DFT results

Compound, System, Functional, Remark, Vertical charge transition level above the ZnO VBM (charge +2 → +1) [eV], Franck-Condon relaxation energy in charge state +1 after the vertical transition from +2 [eV], Vertical charge transition level above the ZnO VBM (charge +1 → +2) [eV], Franck-Condon relaxation energy in charge state +2 after the vertical transition from +1 [eV], Mass-weighted distortion ΔQ (+2/+1) [amu^½ Å]
vacant oxygen site near the boundary between (11-20)-oriented ZnO and its amorphous Al₂O₃ overlayer, "3.9 Å into the ZnO from interface 2, site bonded to 4 Zn", HSE06, one site in one model; a metastable level; this method missed its lab check; includes rebonding, 2.78, 0.85, 0.59, 1.34, 6.7